compound  space group  system  functional  ML-potential ΔE_ads(CO) on the ML-relaxed, not DFT-relaxed, structure [eV]
monoclinic AgCuZnBr4  Pc  (010)-oriented surface  learned potential, on a structure that it relaxed and DFT didn't  -0.64
AgCuHgI4  I-4  (001) surface  learned potential, on a structure that it relaxed and DFT didn't  -0.48